## (111) surface of germanium with every outermost atom terminated by a single hydrogen atom, etch step (*Ge)3Ge• + BCl3(g) → (*Ge)3GeCl + BCl2(g) (the dangling bond taking Cl from BCl3), 1.25 nm² cell
RPBE//r²SCAN+rVV10 results
remark: not checked against measurements; a state is metallic, and so sensitive to the k-mesh
adsorption energy E_ads before reaction (negative = exothermic): 0.11 eV

## dimerized Si(100)-(2×1) with one terminal Si-Br bond per dimer atom, etch step (*Si)2(*SiBr)SiBr + Cl2(g) → (*Si)2SiBrCl + *SiBrCl (Cl2 breaking the Si-Si dimer bond), 1.18 nm² cell
RPBE//r²SCAN+rVV10 results
remark: not checked against measurements
adsorption energy E_ads before reaction (negative = exothermic): 0.11 eV
reaction energy ΔEr (product relative to isolated reactants): 0.66 eV

## hydroxylated (101) surface of α-cristobalite SiO2, 4.9 OH nm⁻², all single silanols, reaction O-H* + Co(iPr-amd)2 → O-Co(iPr-amd)* + HiPr-amd (first ligand exchange; iPr-amd = N,N'-diisopropylacetamidinato), 1.63 nm² cell
r²SCAN+rVV10 results
remark: not checked against measurements; its electronic state is in doubt
E_ads before reaction (negative = bound): -1.28 eV

## hydroxylated α-Al2O3(0001), with 15.3 bridging OH per nm², reaction O-H* + TiI4 → O-TiI3* + HI (first ligand exchange), 1.37 nm² cell
r²SCAN+rVV10 results
remark: not checked against measurements
adsorption energy E_ads of the reactant (negative = exothermic): -1.62 eV
reaction energy from separated reactants to separated products: -0.81 eV
reaction energy ΔE at the best site sampled, with reactants and products at infinite separation: -1.47 eV
ΔE (separated reactants → adsorbed products, before desorption): -1.29 eV
gaseous product desorption energy: 0.47 eV